Calculations on cubic TaNb2Ru (F-43m, No. 216) with r2SCAN yield an unscreened Drude plasma frequency ħω_p of 5.78 eV, a lowest volume plasmon energy E_p of 11.04 eV, a −ε_1/ε_2 at 633 nm of 0.26, an α_s (opaque sample) of 32 %, a light transmittance τ_v of a 10 nm layer of 15 % and an average interband contribution to Im(ε) in the 800–2500 nm range of 63.
With r2SCAN, we obtain for monoclinic SrPu4O12 (C2/m, No. 12) an electron effective mass of 6.10 m0.
With r2SCAN+U, we obtain for tetragonal Ca3Mn2CmO8 (P4mm, No. 99) a spin polarisation of the current of 100 %.
With HSE06, we obtain for monoclinic Tl3PmAc2Se6 (C2/m, No. 12) (remark: 4f levels left out) a calculated smallest direct band-gap energy E_g,dir of 2.36 eV, a calculated fundamental gap including spin–orbit effects of 2.11 eV and a calculated E_g^dir (with SOC) of 2.22 eV.
Calculations on monoclinic Ca2NiZn (P21/m, No. 11) with r2SCAN yield an abs(C_Q) for Zn of 14.9 MHz and a highest Zn NQR frequency of 4.02 MHz.
Calculations on orthorhombic Li2Rh3B2 (Pbam, No. 55) with r2SCAN yield a Bader partial charge averaged over Li sites of 0.85 e, a Bader partial charge averaged over Rh sites of -0.52 e and a Bader partial charge averaged over B sites of -0.07 e.
With r2SCAN, we obtain for Mg4Zn3 (P6/mmm) a ρλ product along the least favorable axis of 12.4 ×10⁻¹⁶ Ω m².
With r2SCAN+rVV10, we obtain for triclinic C12H28N2O4Pd (P-1, No. 2) a number of 2p electrons per carbon atom in filled states of 2.9, a centroid of the occupied C 2p PDOS (E_VBM = 0) of -4.87 eV, a number of 2p electrons per oxygen atom in filled states of 4.7 and a centroid of the occupied O 2p PDOS (E_VBM = 0) of -3.38 eV.